Calculated properties

L12 PdCu3 in Pm-3m
functional: vdW-DF2
unit cell dimension a: 3.850 Å
experiment: a = 3.722 Å (L1_2)

alamosite (PbSiO₃)
functional: DFT-HSE06
heat of formation: -2.24 eV atom⁻¹
experiment: formation enthalpy = -273.83 kcal/mol (alamosite)